Calculated properties

Formula  Space group  Functional  Lowest optical phonon frequency at Γ (imaginary shown as negative) [cm^-1]  Average high-frequency dielectric constant  Directionally averaged long-wavelength refractive index
MgAs2O6  No. 12  r2SCAN+D3(BJ)  100.4  3.218  1.794